Computed values

Sr2FeRuO6 [Fm-3m]
functional: r2SCAN
density: 5.858 g/cm³
mean distance to the nearest neighbour: 2.117 Å
lattice constant a: 7.859 Å
mean distance from Fe to its 6 nearest neighbours: 1.982 Å
mean distance from Ru to its 6 nearest neighbours: 1.947 Å